Compound	Case	Theory	Remark	Minimum bond length from adsorbed-species carbon to surface molybdenum [Å]
atomic C adsorbed on Mo(110) precovered with 2.3 acac per nm²	1.75 nm² cell, acac: acetylacetonate	rev-vdW-DF2	the layer has a lower arrangement that the search missed	1.98